DFT results

1. Sr2In3PaSe6 (space group C2/m): r²SCAN+rVV10 5s-projected electron count per In site in the occupied bands 1.9, occupied In 5s band centre relative to the VBM -2.99 eV, 5p-projected electron count per In site in the occupied bands 1.0, 6d-projected electron count per Pa site in the occupied bands 2.8, 5f-projected electron count per Pa site in the occupied bands 1.6, occupied Pa 5f band centre relative to the VBM -1.45 eV
2. LaPdGe (space group P-6m2): DFT (r2SCAN) 4s-projected electron count per Ge site in the occupied bands 1.4, occupied Ge 4s band centre relative to EF -8.40 eV, 4p-projected electron count per Ge site in the occupied bands 2.9, occupied Ge 4p band centre relative to EF -2.20 eV
3. Fe2Rh3Pt2 (space group Cmmm): DFT (r2SCAN) 3d-projected electron count per Fe site in the occupied bands 6.5, occupied Fe 3d band centre relative to EF -3.38 eV, 4d-projected electron count per Rh site in the occupied bands 8.2, occupied Rh 4d band centre relative to EF -2.95 eV, 5d-projected electron count per Pt site in the occupied bands 9.0, occupied Pt 5d band centre relative to EF -3.43 eV
4. AgCuTiS3 (space group P21/m): DFT (r2SCAN) 3p-projected electron count per S site in the occupied bands 4.8, occupied S 3p band centre relative to the VBM -3.72 eV
5. HgSnTeO6 (space group P-31c): DFT (r2SCAN) 5d-projected electron count per Hg site in the occupied bands 9.9, occupied Hg 5d band centre relative to the VBM -4.30 eV, 5s-projected electron count per Sn site in the occupied bands 0.6, occupied Sn 5s band centre relative to the VBM -6.51 eV, 5p-projected electron count per Sn site in the occupied bands 0.9, occupied Sn 5p band centre relative to the VBM -3.96 eV
6. Ca2Ga2SiO6(OH)2 (space group I-42m): DFT (r2SCAN) 3p-projected electron count per Si site in the occupied bands 0.9, occupied Si 3p band centre relative to the VBM -4.07 eV, 2p-projected electron count per O site in the occupied bands 5.1, occupied O 2p band centre relative to the VBM -2.07 eV
7. MgHf2Pt3 (space group Imma): DFT (r2SCAN) 5d-projected electron count per Hf site in the occupied bands 3.0, occupied Hf 5d band centre relative to EF -3.63 eV, 5d-projected electron count per Pt site in the occupied bands 9.0, occupied Pt 5d band centre relative to EF -4.01 eV
8. C22H18O8Zn (space group C2): r²SCAN+rVV10 2p-projected electron count per O site in the occupied bands 4.8, occupied O 2p band centre relative to the VBM -4.90 eV
9. C6H2Cl3NO2 (space group P-1): r²SCAN+rVV10 2p-projected electron count per N site in the occupied bands 2.0, occupied N 2p band centre relative to the VBM -7.58 eV, 3p-projected electron count per Cl site in the occupied bands 5.0, occupied Cl 3p band centre relative to the VBM -2.82 eV
10. Sc2ZrZn (space group Imm2): DFT (r2SCAN) 3d-projected electron count per Sc site in the occupied bands 1.9, occupied Sc 3d band centre relative to EF -1.20 eV, 4d-projected electron count per Zr site in the occupied bands 3.4, occupied Zr 4d band centre relative to EF -1.23 eV, 3d-projected electron count per Zn site in the occupied bands 9.9, occupied Zn 3d band centre relative to EF -7.22 eV
11. MoRu4Ga3 (space group I4/mmm): DFT (r2SCAN) 4d-projected electron count per Mo site in the occupied bands 4.8, occupied Mo 4d band centre relative to EF -3.78 eV, 4d-projected electron count per Ru site in the occupied bands 7.4, occupied Ru 4d band centre relative to EF -2.54 eV, 4s-projected electron count per Ga site in the occupied bands 1.0, occupied Ga 4s band centre relative to EF -7.71 eV
12. La6NiOs2Br3 (space group C2/m): r²SCAN+rVV10 5d-projected electron count per La site in the occupied bands 2.1, occupied La 5d band centre relative to EF -2.09 eV, 4f-projected electron count per La site in the occupied bands 0.2, occupied La 4f band centre relative to EF -1.75 eV, 3d-projected electron count per Ni site in the occupied bands 8.9, occupied Ni 3d band centre relative to EF -1.79 eV
13. SnMo6Te6 (space group C2/m): r²SCAN+rVV10 5s-projected electron count per Sn site in the occupied bands 1.9, occupied Sn 5s band centre relative to EF -6.84 eV, 5p-projected electron count per Sn site in the occupied bands 1.9, 4d-projected electron count per Mo site in the occupied bands 5.2, occupied Mo 4d band centre relative to EF -2.96 eV, 5s-projected electron count per Te site in the occupied bands 1.8
14. K2TeF7 (space group C2/c): DFT (r2SCAN) 2p-projected electron count per F site in the occupied bands 5.6, occupied F 2p band centre relative to the VBM -4.13 eV
15. PdAuZn5 (space group P4/mmm): DFT (r2SCAN) 4d-projected electron count per Pd site in the occupied bands 9.6, occupied Pd 4d band centre relative to EF -3.64 eV, 5d-projected electron count per Au site in the occupied bands 9.8, occupied Au 5d band centre relative to EF -5.25 eV, 3d-projected electron count per Zn site in the occupied bands 10, occupied Zn 3d band centre relative to EF -7.71 eV
16. clathrate-I Sr4Si23: DFT (r2SCAN) 3p-projected electron count per Si site in the occupied bands 3.0, occupied Si 3p band centre relative to EF -4.62 eV